Calculated properties

| compound | symmetry | case | functional | result |
|---|---|---|---|---|
| LiSrO(210) | P4/nmm | - | r2SCAN meta-GGA | surface formation energy 0.6 J/m² |
| TiIr$_2$Zn | Fm$\bar{3}$m | - | r2SCAN meta-GGA | bulk modulus B 250 GPa |
| Sc3InO6 | R3 | (10-14) surface | r2SCAN meta-GGA | surface formation energy 1.6 J/m² |
| LiTaSe2 | R3m | temperature: 300 | r2SCAN+rVV10 | c-axis phonon thermal conductivity κ$_{ph}$ at T = 300 K (Boltzmann transport equation, r²SCAN meta-GGA) 2.83 W m⁻¹ K⁻¹ |